Simulation summary

Task: estimate the r²SCAN result for CuCd2ScTe4 (copper cadmium scandium telluride) (R3m, No. 160).
Answer: magnetization M 0.00 μ_B/atom

Q: What does r²SCAN give for MnP2O6 (I-42m, No. 121)?
A: The magnetization M is 0.00 μ_B/atom.